{"compound": "Li2MgCl4", "space_group": "Cmmm", "method": "r2SCAN", "ΔEf [eV atom⁻¹]": -2.11}
{"compound": "protonated Cd-containing AlAsO4 with the ATO topology", "method": "The DFT code (rVV10)", "Eb(NH3) [kJ mol⁻¹]": 106, "Eb(H2O) [kJ mol⁻¹]": 81.7, "Eb(PH3) [kJ mol⁻¹]": 77.3, "diameter of the largest free sphere (Df) [angstrom]": 4.0}